C15 SrPd2
functional: vdW-DF2
density of states N(E) averaged over approximately E_F ± 0.4 eV: 0.399 states/eV per atom

Ta2Ti2Si3Ge [Pmmm], 1 + 1 superlattice
functional: DFT (PBE)
density of states N(E) averaged over approximately E_F ± 0.4 eV: 0.504 states/eV per atom

Ag2CuIn [Pmm2]
functional: WC
density of states N(E) averaged over approximately E_F ± 0.4 eV: 0.295 states/eV per atom

PbSiGe2 [P3m1]
functional: DFT (PBE)
density of states N(E) averaged over approximately E_F ± 0.4 eV: 0.153 states/eV per atom

TaNbW2S4Se4 [Pm], 1 + 1 superlattice
functional: r²SCAN+D3(BJ)
density of states N(E) averaged over approximately E_F ± 0.4 eV: 0.394 states/eV per atom

TaTiRu2Rh2Co2 [Pmmm], 2 + 2 superlattice
functional: DFT (PBE)
density of states N(E) averaged over approximately E_F ± 0.4 eV: 1.019 states/eV per atom

PtNiGe2 [Pmc21]
functional: DFT-LDA
density of states N(E) averaged over approximately E_F ± 0.4 eV: 0.281 states/eV per atom

HfZrSe2Te2 [Pm]
functional: r2SCAN meta-GGA
density of states N(E) averaged over approximately E_F ± 0.4 eV: 0.177 states/eV per atom

Mg3In3SiGe [Pm], 1 + 1 superlattice
functional: DFT-LDA
density of states N(E) averaged over approximately E_F ± 0.4 eV: 0.373 states/eV per atom

Ti2GaC MAX phase [P63/mmc]
functional: RPBE
density of states N(E) averaged over approximately E_F ± 0.4 eV: 0.373 states/eV per atom

MoWSi4 [Pmmn], 2 + 2 superlattice
functional: LAK
density of states N(E) averaged over approximately E_F ± 0.4 eV: 0.085 states/eV per atom

ZrHfTiPdSi4 [Pm], 1 + 1 superlattice
functional: TPSS
density of states N(E) averaged over approximately E_F ± 0.4 eV: 0.512 states/eV per atom

Cu3TeSe [Pm], 2 + 2 superlattice
functional: DFT (PBEsol)
density of states N(E) averaged over approximately E_F ± 0.4 eV: 0.411 states/eV per atom

La2Pt2SiGe [Imm2], 1 + 1 superlattice
functional: r²SCAN+rVV10
density of states N(E) averaged over approximately E_F ± 0.4 eV: 0.597 states/eV per atom

WGeSi [I4mm]
functional: DFT-LDA
density of states N(E) averaged over approximately E_F ± 0.4 eV: 0.202 states/eV per atom

ZrSnSe2S2 [Pm], 1 + 1 superlattice
functional: PBE+D3(BJ)
density of states N(E) averaged over approximately E_F ± 0.4 eV: 0.180 states/eV per atom

Hf4Pt2AlGa [Pmmm], 1 + 1 superlattice
functional: r2SCAN meta-GGA
density of states N(E) averaged over approximately E_F ± 0.4 eV: 0.747 states/eV per atom

Fe2Co2PdPtNi2 [Pmmm], 1 + 1 superlattice
functional: revTPSS
density of states N(E) averaged over approximately E_F ± 0.4 eV: 0.656 states/eV per atom
spin polarisation near the Fermi level: -45.67 %
maximum spin magnetic moment on a single atom: 2.913 μ_B

AlGaNP [Pm], 3 + 3 superlattice
functional: DFT-LDA
density of states N(E) averaged over approximately E_F ± 0.4 eV: 0.075 states/eV per atom

TiPdPtNiSi4 [Pm], 1 + 1 superlattice
functional: DFT (PBE)
remark: doubtful: the average over energy may be far from the value at the Fermi level itself, and can even change the other way
density of states N(E) averaged over approximately E_F ± 0.4 eV: 0.537 states/eV per atom

rock-salt CdTe [Fm-3m]
functional: r2SCAN meta-GGA
remark: doubtful
density of states N(E) averaged over approximately E_F ± 0.4 eV: 0.282 states/eV per atom

W
functional: WC
density of states N(E) averaged over approximately E_F ± 0.4 eV: 0.478 states/eV per atom

MnP-type PdSi [Pnma]
functional: r²SCAN+rVV10
density of states N(E) averaged over approximately E_F ± 0.4 eV: 0.255 states/eV per atom

PdPtSi2 [Pmn21], 2 + 2 superlattice
functional: rSCAN
remark: doubtful: the average over energy may be far from the value at the Fermi level itself, and can even change the other way
density of states N(E) averaged over approximately E_F ± 0.4 eV: 0.235 states/eV per atom